{"compound": "Co₄HfNbSi₄", "space_group": "Cmmm, #65", "method": "MACE-MPA-0 (machine-learned potential)", "formation energy [eV per atom]": -0.66}
{"compound": "Sn₄ZrS₉Te", "space_group": "P3m1, #156", "method": "HSE06+D3(BJ)", "formation energy [eV per atom]": -0.79}
{"compound": "Ta₂NbSiC₄", "space_group": "P3m1, #156", "method": "SCAN", "remark": "doubtful: it includes the strain energy of another functional's geometry", "formation energy [eV per atom]": -0.02}
{"compound": "InBF4", "space_group": "I-42m", "method": "PET-MAD-S 1.6 (machine-learned potential)", "formation energy [eV per atom]": -2.73}
{"compound": "CsNbI₆", "space_group": "R-3m, #166", "method": "SCAN+rVV10", "formation energy [eV per atom]": -1.02}
{"compound": "Nb₄GaGeC₂", "space_group": "P-6m2, #187", "method": "PBEsol", "formation energy [eV per atom]": -0.62}
{"compound": "LiBa₂RuO₆", "space_group": "Fm-3m, #225", "method": "vdW-DF-C09", "remark": "doubtful: it includes the strain energy of another functional's geometry", "formation energy [eV per atom]": -2.29}
{"compound": "Au₄Cu", "space_group": "I4/mmm, #139", "method": "LDA", "formation energy [eV per atom]": -0.02}
{"compound": "Ta₃S₂", "space_group": "I4/mmm, #139", "method": "LDA", "formation energy [eV per atom]": -0.88}
{"compound": "Sr₂CaSnTeSe₃", "space_group": "Pm, #6", "method": "PBEsol", "formation energy [eV per atom]": -1.54}
{"compound": "Al5N4As", "space_group": "I-4m2", "method": "PET-OMAD-S (machine-learned potential)", "formation energy [eV per atom]": -1.08}
{"compound": "Sn₂ClF₅", "space_group": "I4mm, #107", "method": "PBEsol", "formation energy [eV per atom]": -2.16}